First-principles data

Compound	System	Theory	Result
gaseous SeEtCl	name: chloro(ethyl)selenium	ωB97M-V//ωB97X-D3(BJ)	Se 4p character of the excess-electron orbital in the relaxed anion 64 %; Cl 3p character of the excess-electron orbital in the relaxed anion 31 %; root-mean-square orbital radius r<sub>rms</sub> of the excess electron (relaxed anion) 2.0 Å
gaseous SeI2	name: selenium diiodide	ωB97M-V//ωB97X-D3(BJ)	Se 4p character of the excess-electron orbital in the relaxed anion 48 %; I 5p character of the excess-electron orbital in the relaxed anion 47 %; root-mean-square orbital radius r<sub>rms</sub> of the excess electron (relaxed anion) 2.4 Å
gaseous SeHCl	name: chlorohydridoselenium	ωB97M-V//ωB97X-D3(BJ)	Se 4p character of the excess-electron orbital in the relaxed anion 63 %; Cl 3p character of the excess-electron orbital in the relaxed anion 34 %; root-mean-square orbital radius r<sub>rms</sub> of the excess electron (relaxed anion) 2.0 Å
gaseous Se(OMe)2	name: dimethoxoselenium	ωB97M-V//ωB97X-D3(BJ)	Se 4p character of the excess-electron orbital in the relaxed anion 59 %; O 2p character of the excess-electron orbital in the relaxed anion 35 %; root-mean-square orbital radius r<sub>rms</sub> of the excess electron (relaxed anion) 1.8 Å
gaseous Se(iPr)	name: isopropylselenium	ωB97M-V//ωB97X-D3(BJ)	Se 4p character of the excess-electron orbital in the relaxed anion 95 %; root-mean-square orbital radius r<sub>rms</sub> of the excess electron (relaxed anion) 1.6 Å
gaseous Se(SH)	name: (sulfanyl)selenium	ωB97M-V//ωB97X-D3(BJ)	Se 4p character of the excess-electron orbital in the relaxed anion 80 %; S 3p character of the excess-electron orbital in the relaxed anion 18 %; root-mean-square orbital radius r<sub>rms</sub> of the excess electron (relaxed anion) 1.8 Å
gaseous Se(CF3)	name: (trifluoromethyl)selenium	ωB97M-V//ωB97X-D3(BJ)	Se 4p character of the excess-electron orbital in the relaxed anion 93 %; root-mean-square orbital radius r<sub>rms</sub> of the excess electron (relaxed anion) 1.5 Å
gaseous Se(NH2)(OiPr)	name: amido(isopropoxo)selenium	ωB97M-V//ωB97X-D3(BJ)	Se 4p character of the excess-electron orbital in the relaxed anion 51 %; O 2p character of the excess-electron orbital in the relaxed anion 23 %; N 2p character of the excess-electron orbital in the relaxed anion 17 %; root-mean-square orbital radius r<sub>rms</sub> of the excess electron (relaxed anion) 2.0 Å
gaseous SeOF	name: fluorooxoselenium	ωB97M-V//ωB97X-D3(BJ)	Se 4p character of the excess-electron orbital in the relaxed anion 54 %; O 2p character of the excess-electron orbital in the relaxed anion 40 %; root-mean-square orbital radius r<sub>rms</sub> of the excess electron (relaxed anion) 1.6 Å